Computed values

rhombohedral VZrO3 (R3c)
functional: r²SCAN+U
formation enthalpy: -3.1 eV/atom

rhombohedral lithium metavanadate(0001) surface (R-3)
functional: r²SCAN+rVV10
surface formation energy: 0.6 J/m²

Cs7Ag4 (C2/m)
functional: r2SCAN
formation enthalpy: 0.0 eV/atom

Cu2ZnTiS4 (I-4), temperature: 600, bands: hse06, doping: 21
functional: r²SCAN's bands fitted to HSE06's (with spin-orbit coupling)
band gap E_g used in the calculation (HSE06 including spin–orbit interaction, overlap counted as negative): 1.79 eV

ZnGeSe3 (C2221)
functional: r²SCAN+rVV10
shear modulus: 21 GPa
modulus of elasticity in tension: 53 GPa

orthorhombic PtPbO2 (Imma)
functional: r²SCAN with spin-orbit coupling
r2SCAN+SOC band gap: 0.08 eV

trigonal AgTmSe2 (P-3m1)
functional: r2SCAN
shear modulus: 19 GPa
modulus of elasticity in tension: 52 GPa

triclinic Co5CaO10 (P-1)
functional: r²SCAN+U
calculated density: 5.46 g/cc
energy above the lowest-energy combination of other phases: 45 meV atom⁻¹

triclinic Mo3VO11F (P1)
functional: r²SCAN+U
magnetic moment per atom: 0.0 μ_B/atom

cubic PtSiS (P2_13), temperature: 300, doping: 20
functional: r2SCAN
N_v*K* for electrons (n = 10²⁰ cm⁻³, T = 300 K): 7.3
ratio of the maximum n-type power factor along the best axis to the worst-axis power factor at the same carrier concentration and 300 K: 1.0
Fermi surface complexity factor at 300 K for a hole concentration of 10²⁰ cm⁻³: 8.3
p-type power factor anisotropy at 300 K (best-axis peak over worst-axis value at the same doping): 1.0

MgAgSb (I-4c2), temperature: 900, bands: hse06, carriers: holes, doping: 19
functional: strained cells' levels (r²SCAN, without spin-orbit coupling)
deformation potential constant for holes: 1.2 eV

orthorhombic palladium disulfide
functional: r²SCAN, with independent particles
optical constant k of the film at 365 nm: 1.69
Re(ñ) of the film at 365 nm: 2.75

tetragonal Rh2VLuSbAs (P-4m2)
functional: r2SCAN
compression modulus: 146 GPa

tetragonal Al5Fe10Ta4Tb(001) surface (I4/mmm)
functional: r2SCAN
surface formation energy: 1.4 J/m²

trigonal Be2Ta4C5 (P-3m1)
functional: r2SCAN
minimum plasma energy ħω_p over all directions: 2.28 eV
intraband plasma frequency maximised over crystal directions: 5.97 eV
ρλ product: 13.3 10⁻¹⁶ Ω m²
resistivity–mean free path product along the most favorable axis: 9.9 10⁻¹⁶ Ω m²
highest ρλ among the transport axes: 45.5 10⁻¹⁶ Ω m²
rms Fermi velocity: 6.40 10⁵ m/s

orthorhombic NaGa3N6 (Pmn2_1)
functional: HSE06
computed smallest valence-to-conduction band separation at the same k-point: 3.31 eV